compound & symmetry & case & functional & remark & result \\
\hline
gaseous Al(CF3)Cl & - & name: chloro(trifluoromethyl)aluminium & binary-encounter-Bethe (BEB) theory on G0W0 levels//ωB97X-D3(BJ) & not checked against measurements & electron energy at which the ionization cross section peaks 86 eV \\
monoclinic ZrO2 & P21/c & Sn on Zr's site, charge -1, spin 1/2, about C1 symmetry, nucleus: O with 3 Zr at 2.12 to 2.21 Å, 2.53 Å from the atom with the most spin & PBEsol on HSE06 geometries & this charge is never the stable one & isotropic hyperfine parameter a for ¹⁷O -23.6 MHz; axial component of the ¹⁷O hyperfine tensor, (A∥ − A_iso)/2 -4.96 MHz; ¹⁷O quadrupole coupling constant 0.65 MHz; N↑ − N↓ in the atom's Voronoi cell 0.043 electrons \\
EtCp–SiCl2 bond scission in adsorbed cyclo[C(CH2CH3)(SiCl2)CHCHCHCH] on Co/Si-terminated CoSi2(110) (both fragments adsorbed) & - & - & harmonic transition-state theory on RPBE//rev-vdW-DF2 & - & log10 kf(200 °C) in s⁻¹ 8.2; log10 kf(300 °C) in s⁻¹ 9.2; log10 kf(400 °C) in s⁻¹ 9.9; log10 of the reverse rate coefficient in s⁻¹ per surface site at 300 °C, for unit coverages of the reacting species 4.9 \\
ferroelectric orthorhombic hafnium oxide & - & complex of substitutional Ti on the Hf site and substitutional N on the O site, charge 0, spin 1/2, on the O site with 3 Hf at a mean 2.10 Å, about C1 symmetry, nucleus: O with 2 Hf at 2.04 to 2.14 Å and 1 Ti at 2.07 Å, 2.61 Å from the atom with the most spin & DFT-HSE06 & this charge is never the stable one; the electron may be partly the host's own & integrated p spin density inside the atomic PAW sphere 0.030 electrons \\
HfO2 in the polar orthorhombic Pca2_1 structure with Se substituted on 3.12% of the anion sites & - & stress-free, Hf32O62Se2 cell, single domain, axis 1 the long one and 3 along the polarization as counted from fluorite & DFT (LDA) & not checked against measurements & d33 piezoelectric coefficient -4.2 pm/V; d31 piezoelectric coefficient 1.9 pm/V; d32 piezoelectric coefficient -5.4 pm/V; d15 piezoelectric coefficient -1.7 pm/V; d24 piezoelectric coefficient 12.0 pm/V; film piezoelectric modulus d33,f under substrate clamping, along c -5.47 pm/V \\
Ge-Si bond oxidation in SiGe (modeled as a Ge(GeH3)(SiH3)(OH)-SiH3 cluster) by peracetic acid (PAA) in aqueous solution & - & 3 further explicit waters, etchant at 1 mol/L, multistep oxidation & ωB97M-V/SMD//B3LYP-D4 & this method missed its lab check; the vibrations don't confirm a saddle; ωB97M-V's barriers for Ge and SiGe are far above those from measured etch rates & Gibbs free energy barrier at 25 °C (largest rise from the reactants or any preceding minimum) 73.9 kJ/mol; common logarithm of the transition-state theory (TST) rate per bond per second in 1 molar etchant at 25 °C -0.2; log10 k_Eyring (second order, per bond, k in L mol⁻¹ s⁻¹, dilute limit, 25 °C) -0.2 \\
TiSi (titanium monosilicide) & Pnma, #62 & randomly distributed N_Si substitutional defects, 6.2 per 100 lattice sites, or 12% of the Si sites, atoms at rest, averaged over directions & r2SCAN + Kubo-Greenwood on PBEsol geometries & may be somewhat high, as the method gives the perfect crystal a resistivity too; the host has few or slow carriers, so it may be off severalfold; many defects may have changed form on relaxing & residual resistivity ρ0 195 μΩ-cm; residual resistivity per unit defect concentration 31 μΩ cm per % of sites \\
HfN (hafnium nitride) & Fm-3m, #225 & phosphorus trapped by the nitrogen vacancy, P next to 6 Hf & DFT-r2SCAN & - & smallest ħω of the three localized P modes in a rigid host lattice 61 meV; intermediate ħω of the three localized P modes in a rigid host lattice 61 meV; highest vibrational mode energy ħω of P (host atoms fixed) 61 meV \\